Computed values

| formula | space group | method | result |
|---|---|---|---|
| Zn5S4Se | Cm | HSE06 | volume 20.6 Å³/atom |
| SrCa3Zn6Ga2 | R3m | r²SCAN+SOC | density of states within about 0.4 eV of the Fermi level 0.458 states/eV per atom |
| Nb2Rh | I4/mcm | r²SCAN+D3(BJ)-ATM | volume 16.9 Å³/atom |
| GaYCO | R-3m | r2SCAN | volume 13.7 Å³/atom |